When the (100) surface of RhAuSn4 [P4/mmm] is calculated with r²SCAN, the work function is 4.45 eV.
We ran r²SCAN on interstitial Ag in LuMo(PO4)3 [P21/c] and found that its binding energy of one added Ag atom is -0.32 eV, its volume that one added Ag atom takes up is 9.5 Å³ and its change of the cell's net moment with one Ag atom added is 1 μB.
We ran r²SCAN on ScTi8B18 [No. 191] and found that its shear modulus is 267 GPa and its Young's modulus is 592 GPa.
We ran r²SCAN on Sc3In2N2 [No. 164] and found that its bulk modulus is 111 GPa.
We ran r2SCAN+rVV10 on Cs3Ga3C16 [No. 191] and found that its magnetic moment is 0.00 μB per atom.
When La5Pb3O [No. 140] is calculated with r²SCAN, the magnetic moment is 0.11 μB per atom.
We ran r²SCAN on ordered Cd0.4Zn0.6O [No. 33] and found that its formation energy is -1.45 eV per atom.
We ran GGA-PBEsol on Ta6B4C5 [No. 12] and found that its bulk modulus is 325 GPa.
When K2Ni4CuSn3 [No. 139] is calculated with r2SCAN+rVV10, the formation energy is -0.10 eV per atom.
When the (110) surface of Cd4PoSe3 [No. 121] is calculated with r²SCAN, the surface energy is 0.31 J/m².
We ran RPBE on the (001) surface of La22YThOTe46 [P1] and found that its adsorption energy of whole NH3 in RPBE is -0.75 eV.
When Rh2PtSn [No. 166] is calculated with r²SCAN, the formation energy is -0.30 eV per atom.